Calculated properties

## zinc-blende boron monophosphide, Ta-on-B substitution (TaB)
r2SCAN results
shortest Ta–P separation, defect charge +2: 2.25 Å
Ta off-site displacement, q = +2: 0.84 Å
shortest Ta–P separation, defect charge +1: 2.24 Å
Ta off-site displacement, q = +1: 0.99 Å
shortest Ta–P separation, defect charge 0: 2.25 Å
Ta off-site displacement, q = 0: 0.13 Å